First-principles data

PBEsol+DMFT predicts that CoNiAl2 (I4/mmm) has a calculated bandgap energy of 0.00 eV. r2SCAN meta-GGA predicts that Pd2Sn2Sr (P4/nmm, No. 129) has an a-axis length of 4.667 Å, a c-axis lattice parameter of 10.69 Å, a density of 7.672 g/cc and a mean nearest-neighbor separation of 2.844 Å.